DFT results

Formula  System  Functional  Remark  Transition level above valence band of amorphous In3GaZn2O8 (+1/0) [eV]
oxygen vacancy (V_O) close to the interface between amorphous HfO2 and amorphous In3GaZn2O8  layer: amorphous In3GaZn2O8, distance from interface 2: 3.9 Å, bonded atoms: 4 In  TASK  one site in one model; a metastable level in HSE06; the glass itself may hold the carrier; the same calculation in HSE06 missed its lab check  0.41
an O vacancy near the interface of amorphous Al2O3 on amorphous In3GaZn2O8  4.2 Å into the amorphous In3GaZn2O8 from interface 2, at a site bonded to 3 In  TASK  one site in one model; a metastable level in HSE06; the glass itself may hold the carrier; the same calculation in HSE06 missed its lab check  1.26